* RuNiGe2 in P4/mmm: SevenNet-0 (machine-learned potential) (remark: without LO-TO splitting) maximum zone-center phonon frequency (no LO-TO splitting) 188 cm-1
* Cr3Si-type Nb3Sb, (001) biaxial strain, ε = -3.6%: DFT (PBE) lowest zone-center optical phonon frequency (negative if imaginary) 97.74 cm-1